Q: What does r2SCAN give for AlBeO$_6$ScTi (space group No. 33)?
A: The atomic volume is 9.7 A^3/atom.

Q: What does r2SCAN+rVV10 give for Se$_7$Zn$_6$ (space group No. 15)?
A: The atomic volume is 22.9 A^3/atom.

Q: What does r2SCAN give for Be2Ta3N4 (space group P63/mmc)?
A: The atomic volume is 9.3 A^3/atom.

Q: What does r2SCAN give for CuOsRe$_3$ (space group No. 164)?
A: The atomic volume is 14.1 A^3/atom.